Simulation summary

CuPd₃O₄ (Cmmm, no. 65) by r2SCAN+U => net magnetization 0.00 μB per atom
KCu3O2 (P-3m1) by r2SCAN+rVV10 => net magnetization 0.00 μB per atom
Tm₂Au₂In (P4/mbm, no. 127) by r²SCAN (remark: 4f moments left out) => net magnetization 0.00 μB per atom
ordered Zr₀.₂₅Ti₀.₇₅O₂ (P2, no. 3) by HSE => net magnetization 0.00 μB per atom
Cs₂Co₂PtTe₆ (P2₁/c, no. 14) by r²SCAN => net magnetization 0.00 μB per atom
InVO₄ (P2₁/m, no. 11) by r2SCAN+U => net magnetization 0.00 μB per atom
YZrAl₆ (P4/mmm, no. 123) by r²SCAN => net magnetization 0.00 μB per atom
ordered Hf₀.₇₅Ti₀.₂₅O₂ (P1̄, no. 2) by r²SCAN => net magnetization 0.00 μB per atom
MgSi₇C₇ (P3m1, no. 156) by r²SCAN => net magnetization 0.00 μB per atom
HgCN₂ (P2₁/c, no. 14) by r2SCAN+D4 => net magnetization 0.00 μB per atom
BiSbTe₃ (R3m, no. 160) by r2SCAN+rVV10 => net magnetization 0.00 μB per atom
Hg₃SnO₂F₆ (R3̄m, no. 166) by B3LYP => net magnetization 0.00 μB per atom
Ra2Sr4Ge3N4 (Ccce) by r²SCAN => net magnetization 0.00 μB per atom
CsVW₂N₆ (I4₁/a, no. 88) by r²SCAN => net magnetization 0.00 μB per atom
ordered Sn₀.₇₅Ge₀.₂₅Se₂ (P3̄m1, no. 164) by r2SCAN+rVV10 => net magnetization 0.00 μB per atom
Ca₂In₂O₅ (Pnma, no. 62) by r²SCAN => net magnetization 0.00 μB per atom
CsScHf₇O₁₆ (P1, no. 1) by r2SCAN0 => net magnetization 0.00 μB per atom
Zr₅Ir₃B (P6₃/mcm, no. 193) by GGA-PBEsol => net magnetization 0.00 μB per atom
Hg₂PoTe (I4̄2d, no. 122) by r2SCAN+rVV10 => net magnetization 0.00 μB per atom
PdZrS₂ (P3m1, no. 156) by r2SCAN+rVV10 => net magnetization 0.00 μB per atom
BaV₄O₉ (P4/n, no. 85) by r2SCAN+U => net magnetization 0.00 μB per atom
GaSiAsSe (P6₃mc, no. 186) by r2SCAN+rVV10 => net magnetization 0.00 μB per atom
Sc₇Se₈ (Fm3̄m, no. 225) by r²SCAN => net magnetization 0.00 μB per atom
alpha-TiO (C2/m, no. 12) by r²SCAN (remark: the magnetic order is undecided) => net magnetization 0.00 μB per atom